Calculated properties

Calculations on Al3NiSc (Pnma, No. 62) with r²SCAN yield an Im ε_inter at ħω = 3 eV of 16 and an Im ε_inter at ħω = 5 eV of 9.6.
Calculations on GaLiCs2P2 (Ibam, No. 72) with r2SCAN+rVV10 yield a principal component of the electric field gradient at the cesium site of -2.91 ×10²¹ V/m², an EFG asymmetry (Cs) of 0.01, a Cs quadrupolar coupling magnitude of 0.241 MHz, a Cs NQR frequency ν_NQR (highest line) of 0.052 MHz, a principal component of the electric field gradient at the lithium site of 0.147 ×10²¹ V/m² and an EFG asymmetry (Li) of 0.30.
Calculations on V2HfO6 (C2/m, No. 12) with r2SCAN+U yield a bulk modulus of 77 GPa.
With r²SCAN, we obtain for AlAuAgMn (F-43m, No. 216) an abs. cross section per particle volume (small sphere in water, 400–700 nm) of 22 μm²/μm³ and an abs. cross section per particle volume (small sphere in water, 700–1350 nm) of 4.7 μm²/μm³.
Calculations on Np3LaRb4O12 (Im-3m, No. 229) with HSE06 yield a theoretical band-gap energy of 2.89 eV.
Calculations on TiMgCsI6 (C2, No. 5) with r2SCAN+U+rVV10 yield a mean atomic volume of 45.0 Å³/atom.
With r2SCAN+rVV10, we obtain for LaRbSe2 (P6_3/mmc, No. 194) a minimum La–Se interatomic distance of 3.03 angstrom and a minimum Rb–Se interatomic distance of 3.47 angstrom.
Calculations on VLiNa2S4 (Pmn2_1, No. 31) with HSE06 yield a theoretical band-gap energy of 2.21 eV.
With r²SCAN, we obtain for HgCsAsO4 (P2_1/m, No. 11) a hole effective mass along b of 2.0 mₑ and an effective hole mass along a direction 5° from the a axis of 31 mₑ.
Calculations on InTaIr2 (P4/mmm, No. 123) with r²SCAN yield a minimum Ir–Ta interatomic distance of 2.75 angstrom and a minimum Ir–In interatomic distance of 2.87 angstrom.
With r2SCAN+rVV10, we obtain for C8H16MnN8O6 (P2_1/c, No. 14) a net magnetization of 0.13 μ_B/atom.
With r²SCAN, we obtain for RuY (Pm-3m, No. 221) a formation enthalpy of -0.29 eV per atom.
Calculations on Ca3Sr3As4P2 (P-62m, No. 189) with r2SCAN+rVV10 yield an electron effective mass of 0.25 mₑ.
Calculations on RbLaSe4 (P4/nbm) with r2SCAN+rVV10 yield a principal component of the electric field gradient at the rubidium site of -2.72 ×10²¹ V/m², an EFG asymmetry (Rb) of 0.00, a Rb quadrupolar coupling magnitude of 8.78 MHz, a Rb NQR frequency ν_NQR (highest line) of 4.39 MHz, a principal component of the electric field gradient at the lanthanum site of 1.73 ×10²¹ V/m² and an EFG asymmetry (La) of 0.00.
With r²SCAN, we obtain for Au2Pd2Fe (I4/mmm, No. 139) a (ρλ)_max (worst transport axis) of 13.5 ×10⁻¹⁶ Ω m².
With r²SCAN, we obtain for Sc6BiSb3As2 (C2/m) an abs. cross section per particle volume (small sphere in water, 400–700 nm) of 12 μm²/μm³ and an abs. cross section per particle volume (small sphere in water, 700–1350 nm) of 4.6 μm²/μm³.